Simulation summary

When a Sr atom occupying an Ag lattice site (Sr_Ag) in L12 Pt3Ag (1/8 substitution) is calculated with r²SCAN+SOC, the ΔE_sub is -0.74 eV.